Calculated properties

[DFT-PBEsol] LuInC3N6 (R3c, no. 161): hole effective mass mh* harmonically averaged over directions = 1.302 mₑ, shear modulus (VRH average) = 27.16 GPa, Hill-averaged Young's modulus = 73.16 GPa, highest Γ-point phonon frequency of the simulation cell = 2230 1/cm, Lu2C3N6–In2C3N6 mixing energy (R-3c endmembers as reference) = 8.614 meV/atom, isotropic Poisson ratio (VRH) = 0.347
[r²SCAN+D3(BJ)-ATM] KAuSe2O8 (P-1) (remark: doubtful): hole effective mass mh* harmonically averaged over directions = 4.403 mₑ